Calculated properties

When lithium thioindate (LiInS₂) [I4₁/amd] is calculated with SevenNet-l3i5 (machine-learned potential), the Voigt–Reuss–Hill shear modulus is 29.62 GPa, the aggregate Young's modulus Y (VRH) is 73.60 GPa, the elastic stiffness coefficient c11 is 98.59 GPa, the elastic stiffness coefficient c12 is 31.66 GPa, the elastic stiffness coefficient c13 is 28.75 GPa and the elastic stiffness coefficient c33 is 63.54 GPa.
When ZrSiC₂ [P6₃mc] is calculated with PET-OMat-S (machine-learned potential), the Voigt–Reuss–Hill shear modulus is 52.94 GPa, the aggregate Young's modulus Y (VRH) is 142.4 GPa, the elastic stiffness coefficient c11 is 249.1 GPa, the elastic stiffness coefficient c12 is 97.74 GPa, the elastic stiffness coefficient c13 is 90.39 GPa and the elastic stiffness coefficient c33 is 325.9 GPa.